When the formation of [Hg(C3H4N2)(H2O)5]²⁺ from [Hg(H2O)6]²⁺ and C3H4N2 in aqueous solution with release of H2O (ligand, in any protonation state: pyrazole) is calculated with r2SCAN-D4/SMD//B3LYP-D4 with 12 explicit outer waters (remark: the same calculation in ωB97M-V/SMD missed its lab check; the method's mean absolute error on like measurements is 1.9 log units), the common logarithm of the equilibrium binding constant at 25 °C is 4.7.

We ran ωB97M-V/C-PCM//B3LYP-D4 with no outer waters on the aqueous equilibrium [Ga(H2O)6]³⁺ + C6H4N3⁻ ⇌ [Ga(C6H5N3)(OH)(H2O)4]²⁺ + H2O (ligand, in any protonation state: benzotriazole) (remark: the same calculation in ωB97M-V/SMD missed its lab check) and found that its common logarithm of the equilibrium binding constant at 25 °C is 24.9.

When the reaction [Zn(H2O)6]²⁺ + C2H7NO ⇌ [Zn(C2H7NO)(H2O)4]²⁺ + 2 H2O in aqueous solution (ligand, in any protonation state: ethanolamine) is calculated with r2SCAN-D4/SMD//B3LYP-D4 with no outer waters (remark: the same calculation in ωB97M-V/SMD missed its lab check; the method's mean absolute error on like measurements is 8.8 log units), the common logarithm of the equilibrium binding constant at 25 °C is 6.3.

We ran PBE0-D3(BJ)/SMD//B3LYP-D4 with no outer waters on the formation of the neutral complex [Co(C2O4)(H2O)4] from [Co(H2O)6]²⁺ and C2O4²⁻ with release of 2 H2O in aqueous solution (ligand, in any protonation state: oxalate) (remark: the same calculation in ωB97M-V/SMD missed its lab check; the method's mean absolute error on like measurements is 8.8 log units) and found that its common logarithm of the equilibrium binding constant at 25 °C is 14.3.